Calculated properties

* V atom occupying an Ta site in amorphous Ni<sub>50</sub>Ta<sub>50</sub>, site average: DFT-r2SCAN (remark: this method missed its lab check; a learned potential made the glass; only 2 sites gave a value; sites were chosen for an easy hop of the host's atom) Q − Q<sub>self</sub> for the vacancy hop, with Ta as the self-diffusing atom (barrier difference less binding) 0.40 eV
* B on Ta's site in amorphous Cu50Ta50, mean over sites: RPBE on r2SCAN geometries (remark: the same calculation in r2SCAN missed its lab check; a learned potential made the glass; other atoms move most in some hops; some hops don't start from their lowest state; some hops differ from the host atom's; only 1 site gave a value; sites were chosen for an easy hop of the host's atom) Q − Q<sub>self</sub> for the vacancy hop, with Ta as the self-diffusing atom (barrier difference less binding) 0.40 eV
* Au-for-Ta substitution in amorphous Ir<sub>45</sub>Ta<sub>55</sub>, site average: RPBE on r2SCAN geometries (remark: the same calculation in r2SCAN missed its lab check; a learned potential made the glass; only 1 site gave a value; sites were chosen for an easy hop of the host's atom) Q − Q<sub>self</sub> for the vacancy hop, with Ta as the self-diffusing atom (barrier difference less binding) -0.64 eV
* Pt-for-Ta substitution in amorphous Ru<sub>50</sub>Ta<sub>50</sub>, site average: DFT-r2SCAN (remark: this method missed its lab check; a learned potential made the glass; only 2 sites gave a value; sites were chosen for an easy hop of the host's atom) Q − Q<sub>self</sub> for the vacancy hop, with Ta as the self-diffusing atom (barrier difference less binding) 0.37 eV